Calculated properties

When ordered Zr<sub>1.5</sub>Ti<sub>0.5</sub>CSn (No. 156) is calculated with DFT-PBEsol, the C<sub>33</sub> is 249.2 GPa, the C<sub>44</sub> is 98.51 GPa, the VRH Poisson's ratio is 0.236, the longitudinal sound speed in the polycrystalline material is 6.000 km s⁻¹, the transverse acoustic velocity v<sub>T</sub> in polycrystalline form is 3.528 km s⁻¹ and the elastic-constant Debye temperature T<sub>D</sub> is 454.4 K.
When Pb2Cd2SnSe5 (P-1) is calculated with hybrid DFT (HSE06), the calculated bandgap is 0.70 eV.
We ran DFT (r2SCAN) on Y<sub>2</sub>Sc<sub>3</sub>Ga<sub>2</sub>N<sub>7</sub> (No. 107) and found that its a-axis lattice constant is 3.253 Å, its c is 31.97 Å, its volumetric mass density is 5.400 g/cm^3 and its mean distance to the closest neighbouring atom is 2.158 Å.
When NbPtIn (No. 189) (in the unit cell of ZrPtIn) is calculated with AM05, the calculated bandgap is 0.00 eV.
When Y<sub>2</sub>Pd<sub>3</sub>ZnSi<sub>4</sub> (No. 115) (-2% biaxial strain parallel to (001)) is calculated with hybrid DFT (HSE06), the cell volume per atom is 16.9 Å3/atom.
When Mn5CuGa4 (P4/mmm) is calculated with GAM, the magnetization M is 1.58 μB per atom.
We ran DFT (r2SCAN) on CuAl<sub>2</sub>PSe<sub>2</sub> (No. 119) and found that its cell volume per atom is 21.2 Å3/atom.
We ran DFT (r2SCAN) on Mg<sub>3</sub>AlN<sub>3</sub> (No. 194) and found that its cell volume per atom is 13.7 Å3/atom.
We ran PET-MAD-S 1.6 (machine-learned potential) on Mg<sub>3</sub>Y<sub>3</sub>RhAgCu (No. 174) and found that its cell volume per atom is 22.1 Å3/atom.
We ran DFT (r2SCAN) on Co<sub>5</sub>Cu<sub>4</sub> (No. 139) and found that its cell volume per atom is 11.2 Å3/atom.
When RuAsSe (No. 4) is calculated with r²SCAN-L, the cell volume per atom is 18.0 Å3/atom.
When Cd<sub>2</sub>Ga<sub>2</sub>O<sub>5</sub> (No. 160) is calculated with hybrid DFT (HSE06), the calculated bandgap is 1.42 eV.
We ran sX-LDA on CrAs2Se6 (R3) (on the lattice of CrP2Se6) and found that its magnetization M is 0.24 μB per atom.
When NbRu<sub>2</sub>Li (No. 225) is calculated with HSE12, the calculated bandgap is 0.00 eV.
We ran rev-vdW-DF2 on GeAsSe (No. 52) (+1.5% biaxial strain parallel to (001)) and found that its average electron effective mass is 0.29 m_0.
We ran DFT (r2SCAN) on Hf<sub>4</sub>B<sub>2</sub>GeZn (No. 187) (in the unit cell of Hf<sub>4</sub>C<sub>2</sub>GeZn) and found that its calculated bandgap is 0.00 eV.
We ran HSE06+D3 on C<sub>4</sub>H<sub>20</sub>Al<sub>4</sub>Cl<sub>2</sub>P<sub>2</sub>O<sub>6</sub> (No. 2) and found that its calculated bandgap is 3.18 eV.
When MnB<sub>4</sub> (No. 58) is calculated with DFT (r2SCAN), the magnetization M is 0.14 μB per atom.
When SrRuFeO6 (P-31c) (-1.5% biaxial strain in the (0001) plane) is calculated with M05 (remark: doubtful), the calculated bandgap is 2.48 eV.
When Al<sub>4</sub>NP<sub>2</sub>Sb (No. 1) is calculated with DFT (r2SCAN), the volumetric mass density is 3.145 g/cm^3, the mean distance to the closest neighbouring atom is 2.135 Å, the a-axis lattice constant is 7.443 Å, the cell length b is 7.599 Å and the c is 7.785 Å.
We ran DFT (LDA) on Mo8Pd (I4/mmm) (remark: doubtful: it includes the strain energy of another functional's geometry) and found that its formation enthalpy is 0.12 eV atom⁻¹.
We ran PET-MAD-S 1.6 (machine-learned potential) on TiWAlC (No. 187) (-1% [1-100] uniaxial strain) and found that its cell volume per atom is 13.3 Å3/atom.
We ran PET-OMAD-S (machine-learned potential) on Zr5NbC5 (C2/m) and found that its G<sub>VRH</sub> is 122.0 GPa, its Hill-averaged Young's modulus is 302.0 GPa, its VRH Poisson's ratio is 0.237, its longitudinal sound speed in the polycrystalline material is 7.207 km s⁻¹, its transverse acoustic velocity v<sub>T</sub> in polycrystalline form is 4.230 km s⁻¹ and its elastic-constant Debye temperature T<sub>D</sub> is 586.6 K.
When Cs<sub>2</sub>NaMnH<sub>6</sub> (No. 164) (ε<sub>biax</sub> = +3% in the (0001) plane, all other strains zero) is calculated with DFT-PBEsol, the largest on-site spin moment is 2.074 Bohr magnetons, the energy relative to the unstrained structure is 2.891 meV atom⁻¹ and the average in-plane stress (σ<sub>xx</sub> + σ<sub>yy</sub>)/2 (tensile > 0) is 0.920 GPa.